When VTeSe (space group P3m1, trigonal) is calculated with r2SCAN+rVV10, the calculated density is 6.10 g/cm3, the formation energy ΔE_cp relative to the most competing phases is 100 meV atom⁻¹, the cohesive energy is 4.03 eV atom⁻¹ and the DOS at E_F is 0.64 per eV per atom.